Computed values

GFN1-xTB (tight binding) predicts that ordered Ge1.5Si1.5C (space group P3m1) has a density of states within about 0.4 eV of the Fermi energy of 0.204 states/eV per atom.

PW91 predicts that Ga substituting for Si (site 1 of 2) in TaNbSi2C4 (space group P3m1) (1 in 8) has a density of states within about 0.4 eV of the Fermi energy of 0.351 states/eV per atom.

vdW-DF2 predicts that potassium replacing barium (KBa) in Ba2LaCu3O6 (space group P4/mmm) (1 in 4) (remark: doubtful) has a density of states within about 0.4 eV of the Fermi energy of 0.409 states/eV per atom.

RPBE predicts that a neutral molybdenum vacancy (VMo) in TiMoC2 (space group R-3m) (28-atom cell) has a density of states within about 0.4 eV of the Fermi energy of 0.339 states/eV per atom.

GGA-PBEsol predicts that a neutral interstitial hydrogen atom (H_i) in In4O3Te3 (space group P1) (30-atom cell) (remark: doubtful: it relaxed to a cell whose proportions differ from the given one's by over 8%) has a density of states within about 0.4 eV of the Fermi energy of 0.186 states/eV per atom.

RPBE predicts that LiPt6Pd (space group P4/mmm) has a density of states within about 0.4 eV of the Fermi energy of 1.050 states/eV per atom.

GGA-PBE predicts that germanium replacing silicon (GeSi) in MnP-type nickel monosilicide (space group Pnma) (1 in 16) has a density of states within about 0.4 eV of the Fermi energy of 0.292 states/eV per atom.

rSCAN predicts that IrSe2 (space group C2/m) has a density of states within about 0.4 eV of the Fermi energy of 0.269 states/eV per atom.